LAK on r²SCAN geometries run on a-InGaZnO4 model prepared by cooling at 270 K/ps, O atom (neighbours Ga at 1.91 Å (which has 4 O), Zn at 1.94 Å (3 O), Zn at 2.02 Å (3 O), Zn at 2.21 Å (6 O); 3.03 Å from the defect) at an O vacancy (charge 0; the missing O was bonded to 1 In, 1 Ga and 2 Zn; nearest metals Ga at 1.5 Å, In at 1.9 Å, Zn at 2.2 Å, Zn at 2.5 Å and In at 3.5 Å) (remark: such values missed their lab check; a learned potential made the glass; the sign means little, as η is near 1) finished: ¹⁷O quadrupolar coupling constant C_Q = 2.55 MHz, η (EFG) = 0.95